Calculations on In3GaTeSe2S in P2/m with rev-vdW-DF2 yield a mixing energy relative to Ga4TeSe2S and In4TeSe2S in the P2/m structure of 25.11 meV per atom.